LAK on r2SCAN geometries predicts that an O atom (bonded to 2 In and 2 Zn; 4.00 Å from the defect) at an O vacancy (charge +2; the missing O was bonded to 1 Ga and 3 Zn; nearest metals Zn at 2.2 Å, Ga at 2.5 Å, Zn at 2.6 Å, Zn at 2.7 Å and Zn at 3.4 Å) in amorphous In-Ga-Zn-O (In:Ga:Zn = 1:3:6) (remark: such values missed their lab check; a learned potential made the glass) has a quadrupole coupling C_Q of ¹⁷O of -2.03 MHz.
DFT-PBEsol predicts that Al₃Sc (L12, Cu3Au structure type), Σ5 (210)[001] symmetric tilt GB, Ta on Sc site (1 solute atom per 1.12 nm²) (remark: not checked against measurements) has a Rice-Wang change in the work of separation per solute atom (negative if embrittling) (solute at its most stable site on either fracture surface) of -0.20 eV.
transition-state theory on rev-vdW-DF2//r2SCAN+rVV10 predicts that the reaction [C4H9S]* + HfCp(NMe2)3 → NMe2* + [C4H9S]Hf(C5H5)(NMe2)2 (HfCp(NMe2)3 = (cyclopentadienyl)tris(dimethylamido)hafnium) at a full inhibitor layer of butanethiol (bound by BuSH → C4H9S* + ½ H2; 6.1 per nm²), less one molecule per cell, on bare Cu(111) (1.48 nm² cell, gas at 10 Pa) (remark: not checked against measurements; a surface atom is drawn up, over an unknown barrier; an inhibitor lifts off the surface, over an unknown barrier; from a constrained structure, not a true saddle; with estimated vibrations) has a log10 of the rate constant of the reaction from the adsorbed state in s⁻¹ (250 °C) of -17.7.
PBEsol on r2SCAN+rVV10 geometries gives the Ruddlesden–Popper (RP) compound Ba₂ZrO₄ ((001) thin film, 0% in-plane biaxial strain, I4/mmm, ideal Ruddlesden-Popper setting with a ≤ b) (remark: not checked against measurements; functionals give different space groups) a mean Born effective charge of O along a of -2.75 e, a mean Born effective charge of O along b of -2.75 e and a mean Born effective charge of O along c of -2.80 e.
rev-vdW-DF2 predicts that a 3-atom Ni cluster on the bare MgO(100) surface (most stable cluster geometry obtained, surface reaction not included) (remark: the same calculation in r2SCAN+rVV10 missed its lab check; the program warned about an electronic state) has a binding energy per atom against free atoms (positive if bound) of 2.74 eV.
DFT-HSE06 gives ZrMoSi (space group Pnma) (structure optimized with r2SCAN, axes chosen so that c > a > b) a ballistic conductance per area (across the (001) plane) of 0.319 ×10¹⁵ S/m², a ballistic conductance per area (across the (100) plane) of 0.350 ×10¹⁵ S/m², a ballistic conductance per area (across the (010) plane) of 0.267 ×10¹⁵ S/m², a ballistic conductance per area (across the (110) plane) of 0.279 ×10¹⁵ S/m², a ballistic conductance per area (across the (101) plane) of 0.333 ×10¹⁵ S/m² and a ballistic conductance per area (across the (011) plane) of 0.269 ×10¹⁵ S/m².
detailed balance with unit sticking on optB88-vdW//rev-vdW-DF2 predicts that CH₃* on Ru(101̄1) (remark: the same calculation in rev-vdW-DF2 missed its lab check on binding energies) has a log10 of the desorption rate constant in s⁻¹ (200 °C) of -9.4, a log10 of the desorption rate constant in s⁻¹ (300 °C) of -4.9 and a log10 of the desorption rate constant in s⁻¹ (400 °C) of -1.8.
DFT-r2SCAN gives an H atom (of a hydroxyl; nearest O at 1.015 and 1.59 Å; its O has Ga at 1.91 Å (which has 4 O), Zn at 2.02 Å (4 O), Zn at 2.21 Å (4 O)) at interstitial H (charge -1; as a hydroxyl; nearest metals Zn at 2.2 Å, Ga at 2.3 Å, Zn at 2.5 Å, Zn at 2.6 Å and Zn at 2.7 Å) in amorphous Ga-Zn oxide (Ga:Zn = 1:5) (remark: such values missed their lab check, which had only other elements; a learned potential made the glass; metals trap two of the electrons, and in HSE06 such forms are almost never as stable as charge +1; includes a lasting rearrangement of the glass) a quadrupole coupling C_Q of ²H of 0.158 MHz and a field-gradient asymmetry η of 0.14.
rev-vdW-DF2 predicts that the NO adlayer on the Si/Ti-terminated C54-TiSi₂(131) surface (a < b < c) (slab area 1.11 × 10⁻¹⁴ cm² per cell) (remark: not checked against measurements; the surface itself rearranges; at best metastable in rev-vdW-DF2) has a mean adsorption energy per adsorbate (negative if bound) (7.2 per nm²) of -2.75 eV and a mean adsorption energy per adsorbate (negative if bound) (8.1 per nm²) of -2.62 eV.
LC-ωPBE-D3(BJ)/SMD//B3LYP-D4 predicts that the aqueous oxidation of the Ge-Si bond of GeHF2-SiH3 (a cluster model of SiGe) by HO2⁻ (3 further explicit waters, etchant at 1 mol/L, multistep oxidation) (remark: this method missed its lab check; the change with temperature is unreliable; ωB97M-V's barriers for Ge and SiGe are far above those from measured etch rates) has a log10 of the Eyring rate per bond in s⁻¹ (80 °C, 1 mol/L of etchant) of 2.0.
DFT-HSE06 gives a silicon interstitial in 4H-silicon carbide (total spin moment of 0 μB in the +4 charge state and 1 μB in the +3 charge state, with a metastable structure in the +4 charge state) (remark: one charge is never the lowest (negative U); an unsure charge correction; such energies were too low in their lab check) a vertical emission energy if radiative (electron capture at charge +4) of 2.72 eV and a vertical photoionization energy (hole release from charge +4) of 0.42 eV.
DFT-r2SCAN predicts that single hydrogen atom at an oxygen vacancy site in amorphous In-Ga-Zn oxide, cation ratio In:Ga:Zn = 3:2:1 (charge 0, H coordinated by Ga at 1.64 Å and Zn at 1.68 Å, nearest-neighbour O of H at 2.43 Å) (remark: a learned potential made the glass) has a Bader charge of H of -0.48 e.
r2SCAN+rVV10 with HSE06 band edges predicts that a molybdenum-for-antimony substitution in alpha-antimony telluride (remark: a further charge may be stable; this method missed its lab check) has an only stable charge of 0.00 e.
optB88-vdW//rev-vdW-DF2 predicts that adsorbed SiCl₂F on the Mo–Si-terminated t-MoSi₂(110) surface (t = tetragonal) (remark: the same calculation in rev-vdW-DF2 missed its lab check) has a formation energy (against HF(g), SiH4(g), HCl(g) and H2(g)) of -4.41 eV.
r2SCAN+rVV10 gives the band of the Al-O stretch of OH bonded to two Al (mixed with the motion of the slab's own bonds; one mode per cell) at the reacting site after the step O-H* + SiMe2(NMe2)2 → O-SiMe2(NMe2)* + HNMe2 on α-Al₂O₃(0001) (hydroxylated, bridging OH: 15.3 nm⁻²) (computational cell 1.4 nm² in area) (remark: the product may have lower forms) a mean length of the stretching bonds of 1.812 Å and a Cartesian force constant between the bond's two atoms (along the bond) of 11.2 eV/Å².
LAK + Boltzmann transport with a constant mean free path predicts that bcc rubidium (at the r2SCAN equilibrium geometry) (remark: not checked against measurements) has a transverse orbital magnetoresistance Δρ/ρ (averaged over three axes, with field times mean free path at 100 T nm) of 0.00 %, a transverse orbital magnetoresistance Δρ/ρ (averaged over three axes, with field times mean free path at 1000 T nm) of 0.014 %, a longitudinal orbital magnetoresistance Δρ/ρ (averaged over three axes, with field times mean free path at 100 T nm) of 0.00 % and a longitudinal orbital magnetoresistance Δρ/ρ (averaged over three axes, with field times mean free path at 1000 T nm) of 0.005 %.